Simulation summary

Formula  Symmetry  System  Method  ¹⁴N principal hyperfine coupling constant (smallest in magnitude) [MHz]  Nitrogen-14 hyperfine interaction tensor eigenvalue with the middle absolute value [MHz]  A(¹⁴N) principal value (largest in magnitude) [MHz]  Core spin-polarisation contribution to the ¹⁴N Fermi contact term [MHz]
beta-Si3N4  P63/m  interstitial Ta, charge +3, spin 1, about S6 symmetry, nucleus: N with 3 Si at 1.69 to 1.74 Å, 4.47 Å from the atom with the most spin, mean of 6 alike  hybrid DFT (HSE06)  0.41  0.44  0.88  -0.08